With RPBE on r2SCAN geometries, we obtain for Ge migration by the vacancy mechanism in Ni3Si [Pm-3m] (starting from Ge on Ni's site and a vacancy of Ni, whose lowest pair has Ge moved to Si's site) (remark: not checked against measurements; an upper bound; activation energies built on it missed their lab check) a 3D migration barrier of 0.96 eV and a maximum saddle-point energy of the dopant-moving jumps, with the lowest dopant–vacancy pair as zero of 0.79 eV.

Calculations on Ge migration by the vacancy mechanism in rutile SnO2 [P42/mnm] (path: the lowest for long-range travel, on Sn's site, paired with a vacancy of Sn, charge -4) with PBEsol (remark: depends on the cell's size; not checked against measurements) yield a migration energy ΔEm of 2.60 eV.

Calculations on palladium diffusing by the vacancy mechanism in WC (tungsten carbide) [P6̄m2, No. 187] (on W's site, paired with a vacancy of W) with r2SCAN (remark: not checked against measurements; activation energies built on it missed their lab check) yield a migration barrier within the (001) plane of 3.89 eV, an upper-bound activation energy for migration in three dimensions of 4.57 eV and a maximum saddle-point energy of the dopant-moving jumps, with the lowest dopant–vacancy pair as zero of 3.22 eV.

With PBEsol on r2SCAN geometries, we obtain for scandium diffusing by the vacancy mechanism in NbN (niobium mononitride) [P6̄m2, No. 187] (on Nb's site, paired with a vacancy of Nb) (remark: not checked against measurements; activation energies built on it missed their lab check) a migration barrier within the (001) plane of 3.14 eV, an upper-bound activation energy for migration in three dimensions of 3.50 eV and a maximum saddle-point energy of the dopant-moving jumps, with the lowest dopant–vacancy pair as zero of 1.84 eV.

With PBEsol, we obtain for diffusion of the O vacancy along the (110) twin boundary in monoclinic HfO₂ (charge +2) (remark: the same calculation in r2SCAN missed its lab check; no finite-size charge correction) an Em along [001] of 0.74 eV, a migration activation energy in-plane, at right angles to [001] of 0.85 eV and a lowest-direction migration energy relative to bulk of -0.03 eV.

With optB86b-vdW on r2SCAN geometries, we obtain for gold diffusing by the vacancy mechanism in niobium nitride (Nb₄N₃) [I4/mmm, No. 139] (on Nb's site, paired with a vacancy of Nb) (remark: not checked against measurements; a lower resting form in this method isn't counted; activation energies built on it missed their lab check) a migration barrier within the (001) plane of 3.78 eV, an upper-bound activation energy for migration in three dimensions of 4.67 eV and a maximum saddle-point energy of the dopant-moving jumps, with the lowest dopant–vacancy pair as zero of 2.05 eV.

Calculations on migration of the iron interstitial in ZrC (zirconium monocarbide) [Fm3̄m, No. 225] with optB86b-vdW on r2SCAN geometries (remark: not checked against measurements) yield a 3D migration barrier of 0.78 eV and a dissolution energy of Fe at the rate-limiting saddle point (reference: bulk iron) of 6.20 eV.

With r2SCAN, we obtain for migration of the vanadium interstitial in Mo₂N (dimolybdenum nitride) [I4₁/amd, No. 141] (remark: not checked against measurements; the host's order may not be its lowest; the perfect host can distort, which makes this less sure; the ideal crystal is unstable in this method; too small to resolve in some methods) an Em along [010] of 0.28 eV and a 3D migration barrier of 0.56 eV.

With RPBE on r2SCAN geometries, we obtain for Ir migration by the interstitial mechanism in ZrN [Fm-3m] (remark: not checked against measurements) a 3D migration barrier of 1.06 eV, a dissolution energy of Ir at the rate-limiting saddle point (reference: bulk iridium) of 9.23 eV, an energy cost of the true interstitial over the most stable form, where it replaces a host atom on its site of 0.75 eV and a diffusion barrier between interstitial sites, excluding paths that rest on a host atom's site of 0.31 eV.

With r2SCAN, we obtain for migration of the silicon interstitial in V₂N (divanadium nitride) [P3̄1m, No. 162] (remark: not checked against measurements) a migration barrier within the (001) plane of 2.25 eV, a 3D migration barrier of 2.75 eV and a dissolution energy of Si at the rate-limiting saddle point (reference: bulk silicon) of 6.35 eV.

Calculations on iron diffusing by the vacancy mechanism in NbSi₂ (niobium disilicide) [P6₂22, No. 180] (on Nb's site, paired with a vacancy of Nb) with PBEsol on r2SCAN geometries (remark: not checked against measurements; an upper bound; activation energies built on it missed their lab check) yield a 3D migration barrier of 4.90 eV and a maximum saddle-point energy of the dopant-moving jumps, with the lowest dopant–vacancy pair as zero of 4.63 eV.

With r2SCAN, we obtain for Os migration by the vacancy mechanism in VN [P-6m2] (on N's site, paired with a vacancy of N) (remark: not checked against measurements; activation energies built on it missed their lab check) a migration barrier within the (001) plane of 3.93 eV, an upper-bound activation energy for migration in three dimensions of 3.97 eV and a maximum saddle-point energy of the dopant-moving jumps, with the lowest dopant–vacancy pair as zero of 3.93 eV.

Calculations on Au migration by the interstitial mechanism in θ-Al2O3 [C2/m] (path: the lowest for long-range travel along one line, charge +1) with PBEsol (remark: not checked against measurements) yield a migration energy ΔEm of 0.38 eV.

With r2SCAN, we obtain for palladium diffusing by the vacancy mechanism in NbC (niobium(IV) carbide) [Fm3̄m, No. 225] (on Nb's site, paired with a vacancy of Nb) (remark: not checked against measurements; activation energies built on it missed their lab check) a 3D migration barrier of 4.03 eV and a maximum saddle-point energy of the dopant-moving jumps, with the lowest dopant–vacancy pair as zero of 4.03 eV.

With RPBE on r2SCAN geometries, we obtain for migration of the zinc interstitial in ZrSi₂ (zirconium disilicide) [Cmcm, No. 63] (axes c < a < b) (remark: not checked against measurements) a migration barrier within the (010) plane of 1.41 eV, an upper-bound activation energy for migration in three dimensions of 4.07 eV and a dissolution energy of Zn at the rate-limiting saddle point (reference: bulk zinc) of 3.57 eV.

Calculations on scandium diffusing by the vacancy mechanism in WSi₂ (tungsten disilicide) [I4/mmm, No. 139] (on W's site, paired with a vacancy of W) with r2SCAN (remark: not checked against measurements; an upper bound; activation energies built on it missed their lab check) yield a migration barrier within the (001) plane of 6.89 eV, an upper-bound activation energy for migration in three dimensions of 9.76 eV and a maximum saddle-point energy of the dopant-moving jumps, with the lowest dopant–vacancy pair as zero of 3.94 eV.

Calculations on interstitial H diffusion along the (110) twin boundary in MnP-type NiSi with r2SCAN (remark: not checked against measurements) yield an Em along [001] of 0.31 eV, an Em along [11̄0] of 0.31 eV, a lowest-direction migration energy relative to bulk of 0.04 eV and a migration barrier in the easiest direction minus the bulk's, plus the segregation energy of -0.03 eV.

Calculations on hafnium diffusing by the vacancy mechanism in intermetallic ScAl [Pm3̄m, No. 221] (on Sc's site, paired with a vacancy of Sc) with PBEsol on r2SCAN geometries (remark: not checked against measurements; the whole cell distorts, so it may depend on the cell's size; activation energies built on it missed their lab check) yield a 3D migration barrier of 1.84 eV and a maximum saddle-point energy of the dopant-moving jumps, with the lowest dopant–vacancy pair as zero of 1.84 eV.

With RPBE, we obtain for diffusion of the pair of substitutional W and a vacancy on Al sites in bulk CsCl-type IrAl (remark: not checked against measurements) an activation barrier for migration of 3.60 eV.

With PBEsol, we obtain for diffusion of the Ni vacancy along the Σ5 (310)[001] symmetric tilt grain boundary in fluorite NiSi2 (remark: not checked against measurements) an Em along [001] of 1.58 eV, an Em along [13̄0] of 2.47 eV, a lowest-direction migration energy relative to bulk of -0.57 eV and a migration barrier in the easiest direction minus the bulk's, plus the segregation energy of -1.44 eV.

Calculations on diffusion of the pair of substitutional S and a vacancy on Si sites in bulk C54 TiSi2 with r2SCAN (remark: this method missed its lab check) yield an activation barrier for migration of 0.89 eV.

With RPBE on r2SCAN geometries, we obtain for migration of the gallium interstitial in Ta₂C (tantalum hemicarbide) [P3̄m1, No. 164] (remark: not checked against measurements) a migration barrier within the (001) plane of 3.35 eV, an upper-bound activation energy for migration in three dimensions of 3.69 eV and a dissolution energy of Ga at the rate-limiting saddle point (reference: bulk gallium) of 8.24 eV.

With HSE06, we obtain for migration of the lanthanum interstitial in α-quartz germanium oxide (path: the lowest for long-range travel along one line, charge +3) (remark: not checked against measurements) a migration energy ΔEm of 0.41 eV.

Calculations on migration of the vanadium interstitial in c-indium sesquioxide (path: the lowest for long-range travel, charge +3) with r2SCAN (remark: not checked against measurements) yield a migration energy ΔEm of 1.69 eV.

With r2SCAN, we obtain for Sb migration by the interstitial mechanism in Nb2N [P-31m] (remark: not checked against measurements; a lower, disordered structure isn't counted) a migration barrier within the (001) plane of 0.99 eV, a 3D migration barrier of 2.15 eV, a dissolution energy of Sb at the rate-limiting saddle point (reference: bulk antimony) of 8.93 eV, an energy cost of the true interstitial over the most stable form, where it replaces a host atom on its site of 0.44 eV and a diffusion barrier between interstitial sites, excluding paths that rest on a host atom's site of 0.55 eV.

Calculations on migration of the sodium interstitial in Pd₂Si (palladium silicide) [P6̄2m, No. 189] with RPBE on r2SCAN geometries (remark: not checked against measurements) yield an Em along [001] of 2.35 eV and a dissolution energy of Na at the rate-limiting saddle point (reference: bulk sodium) of 3.45 eV.

Calculations on V_B-mediated Hf_B diffusion in BN (boron nitride) [F4̄3m, No. 216] (path: the lowest for long-range travel, charge -2) with PBEsol (remark: not checked against measurements) yield a migration energy ΔEm of 4.83 eV, an activation volume for migration (positive when the barrier increases with pressure) of 1.0 Å³, a biaxial strain sensitivity of the activation energy for migration, (001) plane, tension positive, signed minimum over orientations of -148 meV/%, a rate of change of the diffusion barrier with equibiaxial tensile strain in the (001) plane, highest value over orientations of 177 meV/%, a minimum strain derivative of the migration barrier over orientations, uniaxial stress along [110] (tensile strain positive) of -231 meV/% and a (∂Em/∂ε)_max over orientations, uniaxial stress along [110], tension positive of 214 meV/%.

With RPBE on r2SCAN geometries, we obtain for lanthanum diffusing by the vacancy mechanism in IrSi (iridium monosilicide) [Pnma, No. 62] (on Si's site, paired with a vacancy of Si, axes b < a < c) (remark: not checked against measurements; an upper bound; activation energies built on it missed their lab check) an Em along [010] of 2.12 eV, an upper estimate of the hopping barrier for two-dimensional migration within the (001) plane of 2.87 eV and an upper-bound activation energy for migration in three dimensions of 2.99 eV.

With PBEsol on r2SCAN geometries, we obtain for K migration by the vacancy mechanism in HfN [Fm-3m] (on Hf's site, paired with a vacancy of Hf) (remark: not checked against measurements; activation energies built on it missed their lab check) a 3D migration barrier of 4.53 eV and a maximum saddle-point energy of the dopant-moving jumps, with the lowest dopant–vacancy pair as zero of 2.87 eV.

With PBEsol on r2SCAN geometries, we obtain for migration of the osmium interstitial in W₂C (tungsten semicarbide) [P3̄1m, No. 162] (remark: not checked against measurements) a migration barrier within the (001) plane of 0.52 eV, a 3D migration barrier of 1.86 eV and a dissolution energy of Os at the rate-limiting saddle point (reference: bulk osmium) of 6.62 eV.

With optB86b-vdW on r2SCAN geometries, we obtain for molybdenum diffusing by the vacancy mechanism in Ni₂Si (dinickel silicide) [Pnma, No. 62] (on Ni's site, paired with a vacancy of Ni, axes b < a < c) (remark: not checked against measurements; activation energies built on it missed their lab check) an Em along [010] of 1.78 eV, an upper-bound activation energy for migration in three dimensions of 2.29 eV and a maximum saddle-point energy of the dopant-moving jumps, with the lowest dopant–vacancy pair as zero of 1.55 eV.

With r2SCAN, we obtain for Cu migration by the interstitial mechanism in zinc-blende GaSb [F-43m] (path: the lowest for long-range travel, charge +1) (remark: not checked against measurements) a migration energy ΔEm of 0.23 eV.